Computed values

Compound	Case	Functional	Remark	Result
Si(100)-(2×1), with one H on each dimer atom	band of the symmetric C-H stretch of CH3 bonded to Al (2 modes per cell) at the reacting site after the step Si-H* + AlMe3 → Si-AlMe2* + CH4, 1.2 nm² cell	rev-vdW-DF2	the product may have lower forms	intensity-weighted mean harmonic frequency 2916 cm-1
low quartz (silicon dioxide)	Zr_Si-H_i pair, charge -1, C1 symmetry, local vibrational mode: the 2nd highest of 4	HSE06 at r2SCAN's lattice	-	harmonic vibrational frequency (72-site supercell, single k-point) 1420 cm-1